Simulation summary

* cesium bismuth nitride CsBiN (space group C2/m), +2% biaxial strain in the (010) plane: HSE (remark: doubtful: it relaxed to a cell whose proportions differ from the given one's by over 8%) average volume per atom 43.1 Å3/atom